Simulation summary

According to LDA+U, a neutral Li monovacancy (3-fold site) in CoMgLi₂F₆ (space group R3) (40-atom supercell) has a net magnetic moment of the simulation cell (spin only) of 13 Bohr magnetons and a maximum atom-resolved spin moment of 2.914 Bohr magnetons.
According to HSE, Mo substituting for Sc in delafossite ScCuO2 (space group R-3m) (1 in 7) (remark: doubtful) has a net magnetic moment of the simulation cell (spin only) of 3 Bohr magnetons and a maximum atom-resolved spin moment of 2.498 Bohr magnetons.
According to HSE06+D3(BJ), substitutional K on the Sr site (site 2 of 2) in Bi₂Sr₃S₄Te₂ (space group R3̄m) (1 of 9 replaced) (remark: doubtful) has a net magnetic moment of the simulation cell (spin only) of 0.500 Bohr magnetons and a maximum atom-resolved spin moment of 0.163 Bohr magnetons.
At the PBEsol+D3(BJ) level, a neutral Si monovacancy in Cs₂SiS₃ (space group C2/m) (36-atom supercell) shows a net magnetic moment of the simulation cell (spin only) of 2 Bohr magnetons and a maximum atom-resolved spin moment of 0.775 Bohr magnetons.
According to DFT-LDA, substitutional P on the Sn site in SnSr₂O₄ (space group P4₂/ncm) (1 of 4 replaced) (remark: doubtful) has a net magnetic moment of the simulation cell (spin only) of 0.353 Bohr magnetons and a maximum atom-resolved spin moment of 0.102 Bohr magnetons.
According to vdW-DF2, substitutional Hf on the Sb site in SbFeO₂F₂ (space group C2/c) (1 of 6 replaced) (remark: doubtful) has a net magnetic moment of the simulation cell (spin only) of 0.067 Bohr magnetons and a maximum atom-resolved spin moment of 3.854 Bohr magnetons.
At the r2SCAN+rVV10 level, substitutional Mg on the Ag site in orthorhombic AgCNS (1 of 8 replaced) shows a net magnetic moment of the simulation cell (spin only) of 1 Bohr magnetons and a maximum atom-resolved spin moment of 0.141 Bohr magnetons.
According to r²SCAN, substitutional Na on the Zn site in rock salt ZnO (space group Fm3̄m) (1 of 27 replaced) (remark: doubtful) has a net magnetic moment of the simulation cell (spin only) of 0.998 Bohr magnetons.
At the r²SCAN level, a neutral Si monovacancy (next to 3 C and 1 Ge) in Ge₅Si₅C₂ (space group P3m1) (36-atom supercell) (remark: doubtful: the moment doesn't fit the electron count, so bands are partly filled on this k-mesh) shows a net magnetic moment of the simulation cell (spin only) of 1.251 Bohr magnetons and a maximum atom-resolved spin moment of 0.182 Bohr magnetons.
At the r²SCAN level, a neutral Mg vacancy in Fr2MgH4 (space group I4/mmm) (63-atom cell) (remark: doubtful: the cell's symmetry or starting geometry may have kept it from a lower structure) shows a net magnetic moment of the simulation cell (spin only) of 2 Bohr magnetons and a maximum atom-resolved spin moment of 0.309 Bohr magnetons.
At the GGA-PBEsol level, Zr substituting for Zn in wurtzite ZnS (space group P63mc) (1 in 18) (remark: doubtful: the moment doesn't fit the electron count, so bands are partly filled on this k-mesh) shows a net magnetic moment of the simulation cell (spin only) of 1.75 Bohr magnetons and a maximum atom-resolved spin moment of 0.809 Bohr magnetons.
At the r2SCAN-L level, Sc substituting for Ti (site 2 of 2) in Sr2Ti3O8 (space group C2/m) (1 in 6) shows a net magnetic moment of the simulation cell (spin only) of 1 Bohr magnetons and a maximum atom-resolved spin moment of 0.171 Bohr magnetons.
According to r²SCAN, substitutional Sb on the S site (site 4 of 4) in Cd₅MgS₆ (space group R3) (x_Sb = 16.7%) has a net magnetic moment of the simulation cell (spin only) of 1 Bohr magnetons and a maximum atom-resolved spin moment of 0.328 Bohr magnetons.
At the r²SCAN level, substitutional Cu on the Co site in full-Heusler SnCo₂Mn (1 of 16 replaced) (remark: doubtful) shows a net magnetic moment of the simulation cell (spin only) of 42.64 Bohr magnetons.
According to DFT-LDA, substitutional Mg on the Li site in LiCN (space group Pnma) (1 of 16 replaced) has a net magnetic moment of the simulation cell (spin only) of 0.997 Bohr magnetons and a maximum atom-resolved spin moment of 0.070 Bohr magnetons.
According to HSE, a neutral O monovacancy (site 1 of 2) in ReMnBa₂O₆ (space group I4/mmm) (30-atom supercell) (remark: doubtful) has a net magnetic moment of the simulation cell (spin only) of 9.999 Bohr magnetons and a maximum atom-resolved spin moment of 4.457 Bohr magnetons.
According to r2SCAN+D3(BJ), Cu substituting for Zn in Zn4B6O13 (space group I-43m) (1 in 8) has a net magnetic moment of the simulation cell (spin only) of 1 Bohr magnetons and a maximum atom-resolved spin moment of 0.691 Bohr magnetons.
At the GGA-PBEsol level, a neutral K vacancy in KMnCO3F (space group P-6c2) (42-atom cell) (remark: not the ground state) shows a net magnetic moment of the simulation cell (spin only) of 29 Bohr magnetons and a maximum atom-resolved spin moment of 4.080 Bohr magnetons.
At the r2SCAN+D3(BJ) level, substitutional H on the O site (site 1 of 3) in θ-Al₂O₃ (x_H = 2.78%) shows a net magnetic moment of the simulation cell (spin only) of 1 Bohr magnetons and a maximum atom-resolved spin moment of 0.112 Bohr magnetons.
According to AM05, substitutional Lu on the Ag site in chalcopyrite AlAgS₂ (1 of 8 replaced) (remark: doubtful: the moment doesn't fit the electron count, so bands are partly filled on this k-mesh) has a net magnetic moment of the simulation cell (spin only) of 1.687 Bohr magnetons and a maximum atom-resolved spin moment of 0.346 Bohr magnetons.
At the r²SCAN level, a neutral Al-on-Zn antisite in Zn2CrAl3O8 (space group R-3m) (28-atom cell) shows a net magnetic moment of the simulation cell (spin only) of 6.969 Bohr magnetons and a maximum atom-resolved spin moment of 3.046 Bohr magnetons.
At the GGA-PBEsol level, a neutral Cu-on-Al antisite in AlCu₃Nb₂ (space group P6₃/mmc) (36-atom supercell) (remark: doubtful: a missing or small moment may come from starting with too little spin, or none) shows a net magnetic moment of the simulation cell (spin only) of 0.000 Bohr magnetons and a maximum atom-resolved spin moment of 0.000 Bohr magnetons.
According to r2SCAN+rVV10, Lu substituting for Ti in ilmenite NiTiO3 (space group R-3) (1 in 8) (remark: not the ground state) has a net magnetic moment of the simulation cell (spin only) of 15 Bohr magnetons and a maximum atom-resolved spin moment of 1.641 Bohr magnetons.
According to DFT-LDA, substitutional Sn on the Ta site in rhombohedral TaBiBa₂O₆ (1 of 4 replaced) (remark: doubtful) has a net magnetic moment of the simulation cell (spin only) of 0.279 Bohr magnetons and a maximum atom-resolved spin moment of 0.017 Bohr magnetons.